DFT results

interstitial O atom beneath the C54-TiSi$_{2}$(111) surface with Si termination, axes a < b < c, the most weakly bound atom of an adsorbed layer of 4.4 O atoms/nm² (3 per cell), with the others left on the surface, most stable site 2.15 to 4.3 Å deep
functional: rev-vdW-DF2
remark: the clean surface is partly reconstructed
lowest of three vibrational eigenfrequencies with only the O atom free to move: 330 1/cm
frequency ν of the second stiffest of the three localized O modes with the host held fixed: 398 1/cm
O vibrational frequency (highest of three modes, frozen lattice): 569 1/cm

atomic oxygen incorporated interstitially just below the Si-terminated (111) facet of CoSi$_{2}$, the most weakly bound atom of an adsorbed layer of 10.1 O atoms/nm² (5 per cell), with the others left on the surface, most stable site up to 2.58 Å deep
functional: rev-vdW-DF2
remark: the layer reconstructs the surface, and other reconstructions may be lower; metastable, as a structure with a displaced host atom lies over 1 eV lower
lowest of three vibrational eigenfrequencies with only the O atom free to move: 212 1/cm
frequency ν of the second stiffest of the three localized O modes with the host held fixed: 503 1/cm
O vibrational frequency (highest of three modes, frozen lattice): 777 1/cm